theta-aluminium oxide, pair made of a substitutional magnesium impurity at the aluminum site and a substitutional magnesium impurity at the aluminum site, global-minimum configuration found for each charge state / HSE06 hybrid DFT (remark: the supercell may bias an open shell's anisotropy; not checked against measurements) / strain derivative of the formation energy in charge state 0 under tensile biaxial strain in the (001) plane: -256 meV/% / dE_f/dε (uniaxial stress ∥ [100], tensile ε > 0, q = 0): -53 meV/%
m-hafnium dioxide, pair made of a substitutional lutetium impurity at the hafnium site and a substitutional titanium impurity at the hafnium site, global-minimum configuration found for each charge state / DD-r2SCAN (remark: the supercell may bias an open shell's anisotropy; not checked against measurements) / slope of defect formation energy vs. (001) biaxial tensile strain, charge state +1, Fermi level at VBM: -42 meV/% / formation energy change per unit tensile strain under [100] uniaxial stress, q = +1, EF at the valence band maximum: -11 meV/%
monoclinic zirconium oxide [P2₁/c], pair made of a substitutional lanthanum impurity at the zirconium site and a substitutional nitrogen impurity at the oxygen site, global-minimum configuration found for each charge state / HSE06 hybrid DFT (remark: the supercell may bias an open shell's anisotropy; not checked against measurements) / slope of defect formation energy vs. (001) biaxial tensile strain, charge state +1, Fermi level at VBM: -287 meV/% / formation energy change per unit tensile strain under [100] uniaxial stress, q = +1, EF at the valence band maximum: -125 meV/%
rutile stannic oxide, substitutional rhenium impurity at the tin site, global-minimum configuration found for each charge state / DD-r2SCAN (remark: the supercell may bias an open shell's anisotropy; not checked against measurements) / slope of defect formation energy vs. (001) biaxial tensile strain, charge state +2, Fermi level at VBM: 119 meV/% / formation energy change per unit tensile strain under [100] uniaxial stress, q = +2, EF at the valence band maximum: 24 meV/%
quartz (silicon dioxide) [P3₂21], pair made of a substitutional hafnium impurity at the silicon site and a substitutional hafnium impurity at the silicon site, global-minimum configuration found for each charge state / HSE06 hybrid DFT (remark: the supercell may bias an open shell's anisotropy; depends on the cell's size; not checked against measurements) / slope of defect formation energy vs. (001) biaxial tensile strain, charge state +1, Fermi level at VBM: -79 meV/% / minimum ∂E_form/∂ε over orientations, uniaxial tension along [100] with lateral relaxation, charge state +1, Fermi level at Ev: -60 meV/% / formation energy change per unit tensile strain under [100] uniaxial stress, highest value over orientations, q = +1, EF at the valence band maximum: -1 meV/%
monoclinic gallia, pair made of a substitutional calcium impurity at the gallium site and a substitutional fluorine impurity at the oxygen site, global-minimum configuration found for each charge state / HSEsol (remark: the supercell may bias an open shell's anisotropy; not checked against measurements) / slope of defect formation energy vs. (001) biaxial tensile strain, charge state +1, Fermi level at VBM: -201 meV/% / formation energy change per unit tensile strain under [100] uniaxial stress, q = +1, EF at the valence band maximum: -34 meV/%
hafnon (hafnium orthosilicate), substitutional vanadium impurity at the hafnium site, global-minimum configuration found for each charge state / HSE06 hybrid DFT (remark: the supercell may bias an open shell's anisotropy; not checked against measurements) / slope of defect formation energy vs. (001) biaxial tensile strain, charge state -1, Fermi level at VBM: 69 meV/% / minimum ∂E_form/∂ε over orientations, uniaxial tension along [100] with lateral relaxation, charge state -1, Fermi level at Ev: 12 meV/% / formation energy change per unit tensile strain under [100] uniaxial stress, highest value over orientations, q = -1, EF at the valence band maximum: 54 meV/%